Computed values

* tetragonal Pt5CdAs(001) in P4/mmm: r2SCAN meta-GGA O adsorption energy (r2SCAN) 1.689 eV, r²SCAN adsorption energy of OOH 3.87 eV, atomic oxygen adsorption energy minus OOH adsorption energy from the r²SCAN meta-GGA -2.19 eV
* trigonal Co2GaGe2 in P-3m1: r2SCAN meta-GGA volume 13.4 Å³/atom